Calculated properties

clean Ru(0001) vs. methylated amorphous SiO2 as a proxy for SiOCH, with Si-CH3 and OH densities of 2.8 and 1.4 nm⁻², initial uptake of tricarbonyl(trimethylenemethane)ruthenium after the inhibitor (dimethylamino)trimethylsilane (100 Pa; a layer with a one-molecule gap in each cell wherever it stays, which leaves SiOCH with none), precursor pressure at the surface 10 Pa / transition-state theory on rev-vdW-DF2//r2SCAN+rVV10 (no better than guessing on published processes) (remark: this method missed its lab check on sticking probabilities; first steps on ideal surfaces, not a film's selectivity; one patch of a glass that a learned potential made; the limits are for a further step that takes 1 s or no time; the slab may have a lower form; this approach missed its lab check on selectivity; uptake on Ru(0001) may be too high; uptake on SiOCH may be too low) / minimum log10 ratio of the uptake rate on Ru(0001) to that on SiOCH at 250 °C: 9.9 / minimum log10 ratio of the uptake rate on Ru(0001) to that on SiOCH at 350 °C: 9.0 / upper bound of log_10(r_Ru(0001)/r_SiOCH), r = uptake rate, at 250 °C: 12.3 / upper bound of log_10(r_Ru(0001)/r_SiOCH), r = uptake rate, at 350 °C: 13.1